DFT results

Compound, Case, Functional, Remark, Result
V_O + H near the interface of a-SiO2 on a-InGaZnO4 (model 2), 1.2 Å into the amorphous InGaZnO4 from interface 1, HISS, one site in one model; the defect moves or rebonds away from this site; a nearby site is lower; a lower structure may be missing; the passivant doesn't stay bonded at the defect; an unsure charge correction; its depth differs with its charge; not checked against measurements, "Eb(H) at EF = EV of a-InGaZnO4 (vs. free H atom, Eb > 0 means bound) 6.71 eV; energy required to remove the H atom to a free atom, with the Fermi level at midgap of amorphous InGaZnO4 4.94 eV"
nitrogen substituting for oxygen together with added hydrogen near the amorphous Al2O3/amorphous InGaZnO4 interface, 2.7 Å into the amorphous InGaZnO4 from interface 2, DFT (r2SCAN), one site in one model; includes a wider rearrangement of the stack; not checked against measurements, "H binding energy at fixed charge state q = +1 (free-atom reference, positive = bound) 2.88 eV; Eb(H) at EF = EC of a-InGaZnO4 (vs. free H atom, Eb > 0 means bound) 3.54 eV"